| crystal | space group | theory | result |
|---|---|---|---|
| Sn5Te4S | I4/mmm | r2SCAN+rVV10 | electric field gradient (EFG) V_zz at sulfur nuclei 2.06 ×10²¹ V/m²; quadrupole asymmetry parameter for sulfur 0.00; magnitude of C_Q(S) 3.45 MHz; maximum sulfur nuclear quadrupole resonance (NQR) frequency 1.72 MHz |
| La6Mg23Se | Fm-3m | r2SCAN | E_form -0.28 eV atom⁻¹ |